DFT results

[DFT (PBEsol)] FeCaSrRaO6 [#216]: frequency of the lowest Γ-point optical mode (negative values denote imaginary frequencies) = -47.66 1/cm
[DFT (PBEsol)] Ag2Cs3I [#123]: frequency of the lowest Γ-point optical mode (negative values denote imaginary frequencies) = 26.14 1/cm
[PET-MAD-S 1.6 (machine-learned potential)] SrVAsO6 [P312]: frequency of the lowest Γ-point optical mode (negative values denote imaginary frequencies) = 42.89 1/cm
[MACE-MPA-0+D3(BJ) (machine-learned potential)] Al6MoO12 [R-3]: frequency of the lowest Γ-point optical mode (negative values denote imaginary frequencies) = 203.0 1/cm
[DFT (PBEsol)] Pt2Co9Fe [#156]: frequency of the lowest Γ-point optical mode (negative values denote imaginary frequencies) = 19.54 1/cm
[r²SCAN+D3(BJ)] C18H8N4O2 [#12], at 4 GPa: frequency of the lowest Γ-point optical mode (negative values denote imaginary frequencies) = 70.45 1/cm
[PET-OMAD-S (machine-learned potential)] SnZnAl2N4 [#6]: frequency of the lowest Γ-point optical mode (negative values denote imaginary frequencies) = 106.8 1/cm
[MACE-MPA-0 (machine-learned potential)] Bi4Ag3La3 [#220]: frequency of the lowest Γ-point optical mode (negative values denote imaginary frequencies) = 43.33 1/cm
[PET-OMat-S+D3(BJ) (machine-learned potential)] C18H10Te4 [#2], at 4.5 GPa: frequency of the lowest Γ-point optical mode (negative values denote imaginary frequencies) = 48.49 1/cm
[r²SCAN+D3(BJ)] HgBr2 [Cmc21]: frequency of the lowest Γ-point optical mode (negative values denote imaginary frequencies) = 15.49 1/cm
[PET-OMat-S (machine-learned potential)] Ga3Mg [#221]: frequency of the lowest Γ-point optical mode (negative values denote imaginary frequencies) = 92.44 1/cm
[HSEsol] PtIn4 [Im-3m]: frequency of the lowest Γ-point optical mode (negative values denote imaginary frequencies) = -35.22 1/cm
[MACE-MPA-0 (machine-learned potential)] Pd2Co3Ge3 [#156]: frequency of the lowest Γ-point optical mode (negative values denote imaginary frequencies) = 41.40 1/cm
[MACE-MPA-0 (machine-learned potential)] MgBa2SeO6 [#225]: frequency of the lowest Γ-point optical mode (negative values denote imaginary frequencies) = 127.5 1/cm
[DFT (PBEsol)] GaScSi2 [#164]: frequency of the lowest Γ-point optical mode (negative values denote imaginary frequencies) = 84.34 1/cm
[SevenNet-l3i5 (machine-learned potential)] AgTlRuF6 [F-43m]: frequency of the lowest Γ-point optical mode (negative values denote imaginary frequencies) = -111.5 1/cm
[DFT (PBEsol)] ordered Ta0.5Nb0.5Sn2 [#97]: frequency of the lowest Γ-point optical mode (negative values denote imaginary frequencies) = 91.71 1/cm
[r2SCAN meta-GGA] HfTi2N3 [P21/m]: frequency of the lowest Γ-point optical mode (negative values denote imaginary frequencies) = 120.6 1/cm
[PET-OMAD-S (machine-learned potential)] Na2SiAsP [#46]: frequency of the lowest Γ-point optical mode (negative values denote imaginary frequencies) = 67.16 1/cm
[PET-OMAD-S (machine-learned potential)] PbPd5Sb [#123]: frequency of the lowest Γ-point optical mode (negative values denote imaginary frequencies) = 79.21 1/cm
[PET-OMat-S (machine-learned potential)] Ni4PdIr3 [#25]: frequency of the lowest Γ-point optical mode (negative values denote imaginary frequencies) = 50.72 1/cm
[MACE-MPA-0 (machine-learned potential)] SnRhZrLi [#216]: frequency of the lowest Γ-point optical mode (negative values denote imaginary frequencies) = 165.2 1/cm
[PET-OMat-S (machine-learned potential)] Nb6Mo5Al [Immm]: frequency of the lowest Γ-point optical mode (negative values denote imaginary frequencies) = 129.8 1/cm
[PET-OMAD-S (machine-learned potential)] ZnHgMg2Te4 [#8]: frequency of the lowest Γ-point optical mode (negative values denote imaginary frequencies) = 20.58 1/cm